Simulation summary

## Al4 N6 Sc1 Y1 (Cm), N-site C (C_N) (next to 2 Al), x_C = 5.56%
PBE results
unit cell dimension a: 5.712 angstrom
lattice parameter b: 10.12 angstrom
c lattice constant: 5.104 angstrom
⟨dNN⟩ (dopant site, 2-fold coordination): 1.989 angstrom
volume change per atom: 0.742 %